Simulation summary

At the GGA-PBE level, Li2TaNbO6 [C2] (+1% uniaxial strain along [010]) shows a V/N of 13 Å³/atom.